Si diffusion along the coincidence interface of W(001) with TiN(001) (8:9 surface unit cells, twist angle 45°, in-plane strain in TiN of -0.2% and -0.2%) was studied in DFT (r2SCAN) (remark: this method missed its lab check; an idealized interface), where its Q ∥ [010] (incl. any defect formation) equals 3.57 eV, its Q ∥ [-100] (incl. any defect formation) equals 3.46 eV, its change in diffusion activation energy from bulk to boundary (direction of lowest activation energy) equals -1.79 eV and its difference between grain-boundary and bulk activation energies plus segregation energy (lowest-barrier direction) equals -3.70 eV.

A Zn_i center in periclase (magnesium oxide) (in the lowest-energy configuration along its migration path) was studied in DFT (PBEsol) (remark: not checked against measurements), where its relaxation volume in charge state 0 equals 30.7 Å^3.

The Ca_Hf-H_i associate in monoclinic hafnium oxide in P21/c (charge 0, spin 1/2, about C1 symmetry, nucleus: O with 3 Hf at 2.10 to 2.15 Å and 1 O at 2.31 Å, 2.31 Å from the atom with the most spin) was studied in DD-PBE0 on HSE06 geometries (remark: this charge is never the stable one), where its ¹⁷O A_iso equals -50.3 MHz, its anisotropic part b of the ¹⁷O hyperfine interaction (A∥ = a_iso + 2b) equals -54.1 MHz, its nuclear quadrupole coupling constant of ¹⁷O equals -5.19 MHz and its spin-up minus spin-down electron count in the atom's Voronoi cell equals 0.332 electrons.

aqueous-phase silicon–nitrogen bond hydrolysis assisted by NH3 in silicon nitride modeled as the Si(NHSiH3)F2-NHSiH3 cluster (3 additional explicit water molecules, 1 M etchant, associative mechanism) was studied in ωB97M-V/SMD//B3LYP-D4 (remark: this method missed its lab check), where its G_rel of the product complex (25 °C, reference: infinitely separated reactants) equals -42.6 kJ/mol.